DFT results

RPBE run on P substituting for Co at the symmetric Σ3 [11̄0] tilt grain boundary with (112) boundary plane in fluorite CoSi₂, one solute atom per 1.04 nm² (remark: not checked against measurements) finished: minimum segregation energy over all sites, relative to a substitutional site in bulk CoSi₂ (negative if bound) = -0.51 eV
r²SCAN run on Sb occupying an interfacial Si site in the coincidence-matched Si-terminated CoSi₂(111)/Ta-terminated WC-type TaN(0001) heterostructure, substituting on the most compressed Si site, one solute atom per 0.86 nm², matched at 7:12 surface cells, rotated by 10.9°, TaN strained by -2.2% and -2.2% (remark: not checked against measurements; an idealized interface, with no sites tried inside the TaN) finished: segregation energy relative to a substitutional site in bulk CoSi₂ (negative = favorable segregation) = 0.63 eV
r2SCAN+rVV10 run on magnesium substituting for Si at the coincidence-matched interface of Si-terminated CoSi₂(111) and two sheets of graphene, substituting on the most open Si site, one solute atom per 1.10 nm², matched at 3:7 surface cells, rotated by 10.9°, graphene strained by 0.1% and 0.1% (remark: not checked against measurements; an idealized interface, with no sites tried inside the graphene) finished: segregation energy relative to a substitutional site in bulk CoSi₂ (negative = favorable segregation) = -1.33 eV
r²SCAN run on P substituting for Co at the coincidence interface of Si-terminated CoSi2(111) with N-terminated wurtzite AlN(000-1), one solute atom per 1.10 nm², matched at 9:13 surface cells, rotated by 13.9°, AlN strained by 0.7% and 0.7% (remark: not checked against measurements; an idealized interface, with no sites tried inside the AlN) finished: minimum segregation energy over all sites, relative to a substitutional site in bulk CoSi₂ (negative if bound) = -0.34 eV